First-principles data

* Si(110), with one H on each top Si atom, reaction Si-H* + SiHCl3 → Si-Cl* + SiH2Cl2, 1.25 nm² cell, gas at 10 Pa: transition-state theory on rev-vdW-DF2//r2SCAN+rVV10 (remark: this method missed its lab check on sticking probabilities) log10 of the net rate per site in s⁻¹ at 150 °C, ignoring competing reactions -18.6, log10 of the net rate per site in s⁻¹ at 250 °C, ignoring competing reactions -15.0, log10 of the net rate per site in s⁻¹ at 350 °C, ignoring competing reactions -12.6, log10 of the net rate per site in s⁻¹ at 450 °C, ignoring competing reactions -10.8
* alpha-quartz SiO₂ [P3₂21], magnesium dopant on a silicon site neighboring a hydrogen interstitial, charge -1, C1 symmetry, local vibrational mode: the highest of 3, mainly a stretch of O-H: DFT (r2SCAN) (remark: the neighbours' giving way would lower it by roughly 3%) single-mode anharmonic fundamental ν01 3294 cm-1, ν_anh(0→2) 6396 cm-1, anharmonic fundamental wavenumber with deuterium substituted for hydrogen 2436 cm-1, anharmonic isotopic frequency ratio ν_H/νD 1.352, relative anharmonic correction to the harmonic frequency -5.4 %